Calculations on MnNi2Mg3 (P4/mmm) with DFT-PBEsol (remark: not the ground state) yield a DOS near EF (about ±0.4 eV) of 0.628 states/eV per atom, a maximum phonon frequency at Γ (simulation cell) of 305.4 cm^-1 and a maximum local spin moment of 3.382 μB.

Calculations on Ti4AgAl5 (P4/mmm) (+2.4% uniaxial strain along [001]) with HSEsol yield a DOS near EF (about ±0.2 eV) of 0.402 states/eV per atom.

Calculations on SrCaPd₂In₄Si₂ (#5) with DFT-r2SCAN yield a DOS near EF (about ±0.2 eV) of 0.259 states/eV per atom.

With PET-OMAD-S (machine-learned potential), we obtain for MgLa₂Li₃Al₄ (#115) (remark: without LO-TO splitting) a maximum zone-center phonon frequency (no LO-TO splitting) of 447 cm^-1.

With DFT-HSE06, we obtain for NaRuS₂ (#164) a lowest q = 0 optical phonon frequency ν_opt (minus sign if imaginary) of -171.4 cm^-1.

Calculations on MoPtGa (#65) (uniaxial [100] strain of -1%) with HISS+SOC yield a computed electronic band gap of 0.00 eV.

With DFT-HSE06, we obtain for Ag₂SnSe₃ (#36) a computed minimum direct band gap of 0.574 eV.

Calculations on Fe4CoRh (F-43m) with DFT-r2SCAN yield a ΔEf of 0.11 eV/atom.